Within LDA, a (100)-oriented surface of alpha-cristobalite silicon dioxide (7.5 Å thin film) is found to have an electron affinity (EA) of 2.89 eV. Experiment gives SiO2 (phase not stated) an electron affinity of 0.9 eV. Within HSE06@PBE, a (001)-oriented surface of sodium beryllium oxide (Na2Be2O3) [P2_1/c, #14] (4.9 Å thin film) is found to have an ionisation energy of 6.03 eV. A two-dimensional (2D) nanosheet of thallium gallium sulfide [P3m1, #156] (2-layer) was studied in PBE+D3(BJ) (remark: doubtful), where its ionisation energy equals 6.55 eV. A (10-10)-oriented surface of 2H-GaCuO2 (7.9 Å thin film) was studied in PBE, where its surface energy γ equals 0.65 J/m2.